| Crystal | Space group | Case | Method | Remark | Result | experimental value |
|---|---|---|---|---|---|---|
| Ga₅Er₃O₁₂ | Ia3̄d | - | HSE06+D3 | - | total (electronic + ionic) dielectric constant 12.0 | - |
| Ru₃CoY₂ | R3̄m | - | r²SCAN | - | magnetic moment 0.14 μB/atom | - |
| ZrAl3-type Pd3In | I4/mmm | - | r²SCAN | - | incompressibility 162 GPa | - |
| VLi₃O₄ (110) | Pmn2₁ | - | r²SCAN | - | E_surf 0.54 J/m² | - |
| Sn₅AuAs₄ | I4/mmm | - | r2SCAN+rVV10 | - | incompressibility 75 GPa | - |
| Sc3Bi2Se | Fddd | - | r2SCAN, from the optical spectrum | - | Drude plasma frequency 3.17 eV | - |
| Hg₂GeSiAs₄ (114) | I4̄ | - | PBEsol | - | E_surf 0.53 J/m² | - |
| LuNaO₂ | R3̄m | - | r²SCAN | - | cell volume per atom 13.1 Å³ per atom | - |
| AlTa₆C₄ | Cmcm | - | r²SCAN | - | rigidity modulus 153 GPa; Young's modulus E 382 GPa | - |
| CoIn3 | P42/mnm | - | PBEsol with the coupling to phonons | - | electronic specific heat coefficient γ 2.58 mJ/(mol K²) | - |
| K₂B₄O₇ | P1̄ | - | PBE0 | - | ΔEf -2.49 eV/atom | K2B4O7 (phase not stated): formation enthalpy -2.658 eV/atom (polycrystal, 298 K, solution calorimetry) |
| Cd4OS3 | Pmn21 | - | r²SCAN | - | incompressibility 69 GPa | - |
| hexagonal GaErO₃ | - | - | r2SCANh | 4f levels left out | theoretical energy band gap 4.58 eV | - |
| Al₂GeO₄ | Ama2 | - | TASK | - | theoretical energy difference ΔEg between the smallest direct and fundamental band gaps in TASK 0.08 eV | - |
| Zr₂MgO₅ | Cmcm | temperature: 300 | Boltzmann equation in the hybrid HSE06 | - | direction-averaged lattice thermal conductivity κ_lat at 300 K from the HSE06 phonon BTE 9.40 W/m·K; smallest principal value of the HSE06 BTE lattice thermal conductivity tensor at 300 K 8.00 W/m·K; ratio of κL along the most conductive direction to that along the least conductive at 300 K (Boltzmann transport, HSE06) 1.27; mean relative phonon linewidth at 300 K (BTE, HSE06) 2.68 %; κC/(κP + κC) at 300 K (phonon BTE, HSE06) 4.97 % | - |
| α-Ta5Si3 | I4/mcm | - | the Boltzmann equation for a metal (r2SCAN, scaled by Ziman's formula, with PBEsol's spin-orbit correction) | - | phonon-limited resistivity at 77 K from the Ziman formula (r2SCAN, including any spin-orbit correction) 4.73 uOhm cm | - |
| HfZrIr2 | Cmcm | - | r²SCAN | - | ΔEf -1.04 eV/atom | - |
| hexagonal Li2O2 | P63/mmc | - | r²SCAN | - | density ρ 2.39 g/cm^3; E_compound − E_competing phases -38 meV/atom; E_coh 3.72 eV/atom | density 2.31 g/cm³ |
| Sc6In2O | Fm-3m | - | r²SCAN | - | cell volume per atom 20.1 Å³ per atom | - |
| monoclinic As₂Te₃ | - | - | an independent-particle absorption spectrum (r2SCAN+rVV10, shifted to G0W0's gap) | by direct transitions alone, 0.10 eV above the indirect gap | optical absorption edge taken at α = 1 μm⁻¹ 0.85 eV | - |
| Cs2PaF6 | P-3m1 | - | r2SCAN+rVV10 | - | density ρ 5.55 g/cm^3; E_compound − E_competing phases 4 meV/atom; E_coh 5.24 eV/atom | - |
| Al₂ScB₆ | Pbam | - | r²SCAN | - | cell volume per atom 9.0 Å³ per atom | - |
| W₂Ca₂SrBa₃O₁₂ | P1 | - | r2SCAN+rVV10 | - | density ρ 6.55 g/cm^3; E_compound − E_competing phases 9 meV/atom; E_coh 6.31 eV/atom | - |
| Nb₂Bi₂BaO₉ | Cmc2₁ | - | HSEsol | without LO-TO splitting | highest Γ-point phonon frequency 915 1/cm | - |